Q: What does MACE-MPA-0 (machine-learned potential) give for Ag₃Zn in #221?
A: The longitudinal speed of sound in a polycrystal is 3.471 km/s, the transverse speed of sound in a polycrystal is 1.650 km/s and the elastic Debye temperature is 214.3 K.

Q: What does MACE-MPA-0+D3(BJ) (machine-learned potential) give for Pb2HfTiO6 in Fm-3m?
A: The longitudinal speed of sound in a polycrystal is 5.434 km/s, the transverse speed of sound in a polycrystal is 2.778 km/s and the elastic Debye temperature is 392.1 K.

Task: estimate the DFT-PBEsol result for LiZrNiIn in P-43m.
Answer: longitudinal speed of sound in a polycrystal 4.704 km/s, transverse speed of sound in a polycrystal 2.578 km/s and elastic Debye temperature 337.6 K

Task: estimate the PET-OMAD-S (machine-learned potential) result for AuCu3-type Pd₃Lu.
Answer: longitudinal speed of sound in a polycrystal 4.452 km/s, transverse speed of sound in a polycrystal 2.398 km/s and elastic Debye temperature 314.4 K